When BePb2SSe2 (P-3m1) is calculated with MS2, the density of states within about 0.2 eV of the Fermi level is 0.052 states/eV per atom.
We ran LDA on La2Ni2I (P-6m2) and found that its density of states within about 0.2 eV of the Fermi level is 0.972 states/eV per atom.
We ran PBEsol on In2TeSeH2 (P-6m2) and found that its density of states within about 0.2 eV of the Fermi level is 0.350 states/eV per atom, its elastic constant C11 is 74.42 GPa, its elastic constant C12 is 88.61 GPa, its elastic constant C13 is 41.56 GPa, its elastic constant C33 is 45.61 GPa and its elastic constant C44 is 17.53 GPa.
When Co2NiAl3 (C2/m) is calculated with r2SCAN, the density of states within about 0.2 eV of the Fermi level is 0.431 states/eV per atom.
We ran LDA on K2SnNbO6 (Fm-3m) and found that its density of states within about 0.2 eV of the Fermi level is 0.481 states/eV per atom.
We ran PBEsol on MgCdCu (P4/nmm) and found that its density of states within about 0.2 eV of the Fermi level is 0.248 states/eV per atom, its Drude plasma energy (mean over directions) is 7.705 eV, its Drude plasma energy (in the basal plane) is 7.742 eV, its Drude plasma energy (along c) is 7.630 eV, its resistivity times mean free path, ρλ (mean over directions) is 10.36 10⁻¹⁶ Ω m² and its resistivity times mean free path, ρλ (in the basal plane) is 10.17 10⁻¹⁶ Ω m².
When MgRh5 (P-62m) (+2% biaxial (0001) strain at constant perpendicular cell length) is calculated with N12, the density of states within about 0.2 eV of the Fermi level is 1.393 states/eV per atom, the energy relative to the unstrained cell is 15.87 meV/atom and the mean in-plane stress, positive in tension is 8.442 GPa.
We ran LDA on Ti3SSe3Te2 (P3m1) and found that its density of states within about 0.2 eV of the Fermi level is 0.412 states/eV per atom.